Computed values

According to r2SCAN+rVV10, for the best-conducting or the mean polarisation, Au₄Sn₅ in R3m has an energy of the lowest plasmon for the best-conducting or the mean polarisation of 12.06 eV.
According to r2SCAN, for the best-conducting or the mean polarisation, Hg₂Cd in P6/mmm (wavelength: 708, thickness: 10) has an energy of the lowest plasmon for the best-conducting or the mean polarisation of 6.83 eV.